Computed values

tau-AlMn (biaxially strained by -2.4% in the (110) plane, cell otherwise fixed) was studied in DFT-r2SCAN, where its magnetic moment equals 1.30 μB per atom.

Within DFT-r2SCAN, Mo₆Ta₄TiZr (space group C2/m) (at 5 GPa) (remark: without LO-TO splitting) is found to have a highest zone-center phonon of 261 cm⁻¹.

beta-cristobalite-type GeO₂ (space group I4̄2d) (+2% (001) biaxial strain) was studied in DFT-PBEsol, where its energy relative to the unstrained cell equals 0.995 meV/atom and its mean in-plane stress, positive in tension equals 0.645 GPa.

Within DFT-r2SCAN, ZrSrAs₂O₈ (space group C2/m) is found to have a volume of 15.0 Å³ per atom.